r2SCAN predicts that the (010) surface of Mg40Zn7GeN32 in Imm2 has a VBM depth below vacuum of 3.34 eV.